First-principles data

With harmonic transition-state theory on optB88-vdW//rev-vdW-DF2, we obtain for the reaction CH3NHC* → CH3NC* + H* on Si-terminated MnP-type RhSi(011) (axes b < a < c) (remark: the same calculation in rev-vdW-DF2 missed its lab check on barriers) a log10 of the forward rate constant in s⁻¹ (200 °C) of 3.9, a log10 of the forward rate constant in s⁻¹ (300 °C) of 5.6, a log10 of the forward rate constant in s⁻¹ (400 °C) of 6.7 and a log10 of the backward rate constant in s⁻¹ (300 °C, per site at unit coverages) of 3.4.

With harmonic transition-state theory on optB88-vdW//rev-vdW-DF2, we obtain for Nb(N(CH3)2)5* → Nb(N(CH3)2)4* + N(CH3)2* on the Si-terminated NbSi2(10-12) surface (remark: the same calculation in rev-vdW-DF2 missed its lab check on barriers; an earlier saddle may be higher) a log10 of the forward rate constant in s⁻¹ (200 °C) of 6.6, a log10 of the forward rate constant in s⁻¹ (300 °C) of 7.2, a log10 of the forward rate constant in s⁻¹ (400 °C) of 7.7, a log10 of the backward rate constant in s⁻¹ (300 °C, per site at unit coverages) of -7.5 and a log10 of the reaction probability per collision from the gas (300 °C) of -1.3.

Calculations on the reaction Ru(EtCp)(dmpd)* → Ru(CH3C(CH2)CC(CH2)CH3)(EtCp)* + H* on Ru(10-11) (dmpd: 2,4-dimethylpentadienyl) with harmonic transition-state theory on rev-vdW-DF2 (remark: this method missed its lab check on barriers) yield a log10 of the forward rate constant in s⁻¹ (200 °C) of 6.5, a log10 of the forward rate constant in s⁻¹ (300 °C) of 7.9, a log10 of the forward rate constant in s⁻¹ (400 °C) of 8.9, a log10 of the backward rate constant in s⁻¹ (300 °C, per site at unit coverages) of -20.7 and a log10 of the reaction probability per collision from the gas (300 °C) of 0.0.

Calculations on SiCl2I(ads) → SiCl2(ads) + I(ads) on C54-TiSi2(131) (Si/Ti termination, a < b < c) with harmonic transition-state theory on optB88-vdW//rev-vdW-DF2 (remark: the same calculation in rev-vdW-DF2 missed its lab check on barriers) yield a log10 of the forward rate constant in s⁻¹ (200 °C) of 7.7, a log10 of the forward rate constant in s⁻¹ (300 °C) of 8.5, a log10 of the forward rate constant in s⁻¹ (400 °C) of 9.1 and a log10 of the backward rate constant in s⁻¹ (300 °C, per site at unit coverages) of 0.5.

With harmonic transition-state theory on rev-vdW-DF2, we obtain for the splitting of surface-bound HCl into adsorbed chlorine and hydrogen atoms on Mo(321) (remark: this method missed its lab check on barriers; no saddle, as the path falls straight to the products) a log10 of the forward rate constant in s⁻¹ (200 °C) of 12.6, a log10 of the forward rate constant in s⁻¹ (300 °C) of 12.6, a log10 of the forward rate constant in s⁻¹ (400 °C) of 12.6, a log10 of the backward rate constant in s⁻¹ (300 °C, per site at unit coverages) of -11.0 and a log10 of the reaction probability per collision from the gas (300 °C) of 0.0.

With harmonic transition-state theory on r2SCAN+rVV10//rev-vdW-DF2, we obtain for Al(CH3)3F* → Al(CH3)3* + F* on Rh(111) (remark: the same calculation in rev-vdW-DF2 missed its lab check on barriers; a bond is so stretched that an adsorbate may be little more than its pieces; a pose with a barely broken bond is lower; only an estimate, as no saddle converged; the slab's lower magnetic state isn't used) a log10 of the forward rate constant in s⁻¹ (200 °C) of 10.7, a log10 of the forward rate constant in s⁻¹ (300 °C) of 10.8 and a log10 of the forward rate constant in s⁻¹ (400 °C) of 11.0.

Calculations on the reaction CHC(O)CH2O* → CHC(O)CHO* + H* on Cu(111) with harmonic transition-state theory on optB88-vdW//rev-vdW-DF2 (remark: the same calculation in rev-vdW-DF2 missed its lab check on barriers) yield a log10 of the forward rate constant in s⁻¹ (200 °C) of 2.7, a log10 of the forward rate constant in s⁻¹ (300 °C) of 4.6, a log10 of the forward rate constant in s⁻¹ (400 °C) of 6.0 and a log10 of the backward rate constant in s⁻¹ (300 °C, per site at unit coverages) of 4.5.

Calculations on the reaction CO2* → CO* + O* on Si-terminated CoSi2(111) with harmonic transition-state theory on RPBE//rev-vdW-DF2 (remark: the barrier may be too low, as DFT didn't follow the whole path) yield a log10 of the forward rate constant in s⁻¹ (200 °C) of 6.5, a log10 of the forward rate constant in s⁻¹ (300 °C) of 7.8, a log10 of the forward rate constant in s⁻¹ (400 °C) of 8.8, a log10 of the backward rate constant in s⁻¹ (300 °C, per site at unit coverages) of 3.5 and a log10 of the reaction probability per collision from the gas (300 °C) of -9.8.

With harmonic transition-state theory on optB88-vdW//rev-vdW-DF2, we obtain for the surface reaction NH* + O* → OH* + N* on the Si-terminated Mo5Si3(110) surface (remark: the same calculation in rev-vdW-DF2 missed its lab check on barriers) a log10 of the forward rate constant in s⁻¹ (200 °C, per site at unit coverages) of -6.6, a log10 of the forward rate constant in s⁻¹ (300 °C, per site at unit coverages) of -3.1, a log10 of the forward rate constant in s⁻¹ (400 °C, per site at unit coverages) of -0.6 and a log10 of the backward rate constant in s⁻¹ (300 °C, per site at unit coverages) of 4.8.

With harmonic transition-state theory on RPBE//rev-vdW-DF2, we obtain for the reaction Al(N(CH3)2)3* → Al(N(CH3)2)2* + N(CH3)2* on Al-terminated Al3Ta(110) a log10 of the forward rate constant in s⁻¹ (200 °C) of 4.5, a log10 of the forward rate constant in s⁻¹ (300 °C) of 6.0, a log10 of the forward rate constant in s⁻¹ (400 °C) of 7.0, a log10 of the backward rate constant in s⁻¹ (300 °C, per site at unit coverages) of 3.0 and a log10 of the reaction probability per collision from the gas (300 °C) of -4.3.

With harmonic transition-state theory on RPBE//rev-vdW-DF2, we obtain for the reaction Sc(CH3CH(CH2)CH3)Cp2* → ScCp2* + CH3CH(CH2)CH3* on Al/Sc-terminated Al3Sc(111) (remark: a pose with a barely broken bond is lower) a log10 of the forward rate constant in s⁻¹ (200 °C) of 12.1, a log10 of the forward rate constant in s⁻¹ (300 °C) of 12.4 and a log10 of the forward rate constant in s⁻¹ (400 °C) of 12.6.

Calculations on the reaction MoCl4* + SiH3* → MoCl3* + SiH3Cl* on Si-terminated hexagonal MoSi2(10-11) with harmonic transition-state theory on optB88-vdW//rev-vdW-DF2 (remark: the same calculation in rev-vdW-DF2 missed its lab check on barriers; the surface itself rearranges; a much lower path may exist; further bonds break past the saddle) yield a log10 of the forward rate constant in s⁻¹ (200 °C, per site at unit coverages) of -3.6, a log10 of the forward rate constant in s⁻¹ (300 °C, per site at unit coverages) of -0.8, a log10 of the forward rate constant in s⁻¹ (400 °C, per site at unit coverages) of 1.1 and a log10 of the backward rate constant in s⁻¹ (300 °C, per site at unit coverages) of -3.8.

Calculations on the dissociation of adsorbed AlHF2 into adsorbed AlHF and F on the Al/Rh-terminated RhAl(110) surface with harmonic transition-state theory on r2SCAN+rVV10//rev-vdW-DF2 (remark: the same calculation in rev-vdW-DF2 missed its lab check on barriers) yield a log10 of the forward rate constant in s⁻¹ (200 °C) of 1.9, a log10 of the forward rate constant in s⁻¹ (300 °C) of 3.9, a log10 of the forward rate constant in s⁻¹ (400 °C) of 5.3 and a log10 of the reaction probability per collision from the gas (300 °C) of 0.0.

Calculations on the dissociation of adsorbed CH3CH(CH3)NCCH into adsorbed CH3C(CH3)NCCH and H on the Co/Si-terminated CoSi(100) surface with harmonic transition-state theory on optB88-vdW//rev-vdW-DF2 (remark: the same calculation in rev-vdW-DF2 missed its lab check on barriers) yield a log10 of the forward rate constant in s⁻¹ (200 °C) of 2.7, a log10 of the forward rate constant in s⁻¹ (300 °C) of 4.4, a log10 of the forward rate constant in s⁻¹ (400 °C) of 5.7 and a log10 of the backward rate constant in s⁻¹ (300 °C, per site at unit coverages) of 8.9.

Calculations on the reaction Ru(acac)* + H* → Ru* + Hacac* on Al-terminated RuAl(100) (Hacac: acetylacetone (enol), acac: acetylacetonate) with harmonic transition-state theory on r2SCAN+rVV10//rev-vdW-DF2 (remark: the same calculation in rev-vdW-DF2 missed its lab check on barriers; the barrier may be far too high, as the path may not begin at the reactant's lowest pose; only an estimate, as no saddle converged) yield a log10 of the forward rate constant in s⁻¹ (200 °C, per site at unit coverages) of -4.9, a log10 of the forward rate constant in s⁻¹ (300 °C, per site at unit coverages) of -1.6, a log10 of the forward rate constant in s⁻¹ (400 °C, per site at unit coverages) of 0.7 and a log10 of the backward rate constant in s⁻¹ (300 °C, per site at unit coverages) of 4.4.

Calculations on the surface step cyclo[C(CH2CH3)CH2CH2CH2CH]* → cyclo[C(CH2CH3)CH2CH2CHCH]* + H* on the Ni-terminated δ-Ni2Si(100) surface, axes b < a < c with harmonic transition-state theory on r2SCAN+rVV10//rev-vdW-DF2 (remark: the same calculation in rev-vdW-DF2 missed its lab check on barriers) yield a log10 of the forward rate constant in s⁻¹ (200 °C) of 5.3, a log10 of the forward rate constant in s⁻¹ (300 °C) of 6.7, a log10 of the forward rate constant in s⁻¹ (400 °C) of 7.7, a log10 of the backward rate constant in s⁻¹ (300 °C, per site at unit coverages) of 8.2 and a log10 of the reaction probability per collision from the gas (300 °C) of 0.0.

Calculations on the reaction SiN(CH3)2* → N(CH3)2* + Si* on Si-terminated IrSi(011) (axes b < a < c) with harmonic transition-state theory on r2SCAN+rVV10//rev-vdW-DF2 (remark: the same calculation in rev-vdW-DF2 missed its lab check on barriers) yield a log10 of the forward rate constant in s⁻¹ (200 °C) of 10.9, a log10 of the forward rate constant in s⁻¹ (300 °C) of 11.3, a log10 of the forward rate constant in s⁻¹ (400 °C) of 11.6 and a log10 of the backward rate constant in s⁻¹ (300 °C, per site at unit coverages) of 10.4.

Calculations on the formation of TaF4* and an adsorbed nitrogen atom from TaNF4* on nitrogen-terminated ε-TaN(10-11) with harmonic transition-state theory on RPBE//rev-vdW-DF2 (remark: the saddle has no imaginary mode on a rigid slab; the barrier may be too low, as DFT didn't follow the whole path) yield a log10 of the forward rate constant in s⁻¹ (200 °C) of -2.4, a log10 of the forward rate constant in s⁻¹ (300 °C) of 0.3, a log10 of the forward rate constant in s⁻¹ (400 °C) of 2.1 and a log10 of the backward rate constant in s⁻¹ (300 °C, per site at unit coverages) of 4.6.

Calculations on the reaction CH3I* → CH3* + I* on Si-terminated tetragonal WSi2(112) with harmonic transition-state theory on RPBE//rev-vdW-DF2 yield a log10 of the forward rate constant in s⁻¹ (200 °C) of 6.9, a log10 of the forward rate constant in s⁻¹ (300 °C) of 7.7, a log10 of the forward rate constant in s⁻¹ (400 °C) of 8.4, a log10 of the backward rate constant in s⁻¹ (300 °C, per site at unit coverages) of -10.9 and a log10 of the reaction probability per collision from the gas (300 °C) of -7.4.

With harmonic transition-state theory on r2SCAN+rVV10//rev-vdW-DF2, we obtain for the dissociation of adsorbed N(CH3)2 into adsorbed CH3NCH2 and H on the Al/Ni-terminated NiAl(110) surface (remark: the same calculation in rev-vdW-DF2 missed its lab check on barriers) a log10 of the forward rate constant in s⁻¹ (200 °C) of 6.2, a log10 of the forward rate constant in s⁻¹ (300 °C) of 7.3, a log10 of the forward rate constant in s⁻¹ (400 °C) of 8.1 and a log10 of the backward rate constant in s⁻¹ (300 °C, per site at unit coverages) of 6.9.

With harmonic transition-state theory on optB88-vdW//rev-vdW-DF2, we obtain for the reaction Ir(CH2CHCH2)(CO)3* + O* → Ir(CH2CHCH2)(CO)2* + CO2* on Ir(211) (remark: the same calculation in rev-vdW-DF2 missed its lab check on barriers; a lower path, on which other bonds change too, may exist; the barrier may be far too high, as the path may not begin at the reactant's lowest pose; only an estimate, as no saddle converged) a log10 of the forward rate constant in s⁻¹ (200 °C, per site at unit coverages) of -5.6, a log10 of the forward rate constant in s⁻¹ (300 °C, per site at unit coverages) of -2.4, a log10 of the forward rate constant in s⁻¹ (400 °C, per site at unit coverages) of -0.1 and a log10 of the backward rate constant in s⁻¹ (300 °C, per site at unit coverages) of -13.2.

Calculations on splitting of chemisorbed CH3NCH into adsorbed CH2NCH and a hydrogen adatom on Si-terminated TaSi2(10-12) with harmonic transition-state theory on rev-vdW-DF2 (remark: this method missed its lab check on barriers) yield a log10 of the forward rate constant in s⁻¹ (200 °C) of 1.3, a log10 of the forward rate constant in s⁻¹ (300 °C) of 3.3 and a log10 of the forward rate constant in s⁻¹ (400 °C) of 4.8.

Calculations on the reaction Ti(NH2)(Cp)* → Ti(NH2)* + (Cp)* on N/Ti-terminated TiN(100) with harmonic transition-state theory on optB88-vdW//rev-vdW-DF2 (remark: the same calculation in rev-vdW-DF2 missed its lab check on barriers) yield a log10 of the forward rate constant in s⁻¹ (200 °C) of -8.3, a log10 of the forward rate constant in s⁻¹ (300 °C) of -4.5, a log10 of the forward rate constant in s⁻¹ (400 °C) of -1.8 and a log10 of the backward rate constant in s⁻¹ (300 °C, per site at unit coverages) of 11.4.

With harmonic transition-state theory on optB88-vdW//rev-vdW-DF2, we obtain for the reaction Ir(acac)* → Ir* + acac* on Al/Ir-terminated IrAl(110) (acac: acetylacetonate) (remark: the same calculation in rev-vdW-DF2 missed its lab check on barriers; the saddle is mainly another motion than the bond's breaking) a log10 of the forward rate constant in s⁻¹ (200 °C) of 1.9, a log10 of the forward rate constant in s⁻¹ (300 °C) of 3.8, a log10 of the forward rate constant in s⁻¹ (400 °C) of 5.2 and a log10 of the backward rate constant in s⁻¹ (300 °C, per site at unit coverages) of 4.4.